DFT results

Q: What does r²SCAN give for spinel Cd₂GeO₄?
A: The ΔEf is -1.5 eV per atom.

Task: estimate the r²SCAN result for Ru2O5 (C2/c).
Answer: ΔEf -1.0 eV per atom

When LiBO2 (P21/c) is measured, the formation enthalpy is -1032.2 kJ/mol (298.15 K).
Q: What does r²SCAN give for LiBO₂ (I4̄2d)?
A: The ΔEf is -2.6 eV per atom.

Q: What does r2SCAN+U give for NiMnF₆ (R3̄)?
A: The ΔEf is -2.5 eV per atom.

Q: What does HSE06+D3 give for Na₂PtS₂ (Cmc2₁)?
A: The ΔEf is -1.0 eV per atom.

Task: estimate the r²SCAN result for LaAuTe₂ (P4̄2₁m) (ISPIN = 1).
Answer: ΔEf -1.1 eV per atom

Task: estimate the r²SCAN result for CaInO₂Cl (C2/m).
Answer: ΔEf -2.4 eV per atom

Q: What does r²SCAN give for orthorhombic YFeO3 (Pnma)?
A: The ΔEf is -2.8 eV per atom.

Task: estimate the HSE06 result for Cu₃ScO₆ (Cmmm).
Answer: ΔEf -1.1 eV per atom

Task: estimate the HSE06 result for BaCd2O3 (Pmmn).
Answer: ΔEf -1.6 eV per atom

Q: What does r2SCAN+rVV10 give for TlSe-type InGaSe₂ (I4/mcm)?
A: The ΔEf is -0.6 eV per atom.

Task: estimate the r2SCAN+U result for Tl₂MoF₅ (C2/c).
Answer: ΔEf -2.4 eV per atom

Q: What does r2SCAN+rVV10 give for CdBiP (C2)?
A: The ΔEf is 0.0 eV per atom.

Task: estimate the r²SCAN result for Ca₂SBr₂ (P3̄m1).
Answer: ΔEf -2.4 eV per atom

Q: What does r2SCAN+U give for YMn₇O₁₂ (Im3̄)?
A: The ΔEf is -2.2 eV per atom.

Task: estimate the PBEsol result for LiPtAl₂ (Fm3̄m).
Answer: ΔEf -0.8 eV per atom

Task: estimate the revTPSS result for cubic Laves phase LaOs₂.
Answer: ΔEf 0.1 eV per atom

Q: What does HSE06 give for Cu₂Al₆O₅(BO₃)₄ (Cm)?
A: The ΔEf is -2.6 eV per atom.

Q: What does r2SCAN+rVV10 give for InSb₃Se₆ (P2₁/m)?
A: The ΔEf is -0.4 eV per atom.

Q: What does r²SCAN give for ZrCuSiAs (P4/nmm)?
A: The ΔEf is -0.7 eV per atom.

Q: What does r²SCAN give for BaNiH₃ (P6₃/mmc)?
A: The ΔEf is -0.4 eV per atom.

Task: estimate the r²SCAN result for TiCo₆Ge₆ (P6/mmm).
Answer: ΔEf -0.1 eV per atom

Task: estimate the r2SCAN+U result for Cs₆Ni₅F₁₆ (Cmce).
Answer: ΔEf -2.7 eV per atom

When PbO2 (α (columbite type), Pbcn) is measured, the formation enthalpy is -265.95 kJ/mol.
Q: What does r²SCAN give for alpha-PbO₂ (ISPIN = 1)?
A: The ΔEf is -0.9 eV per atom.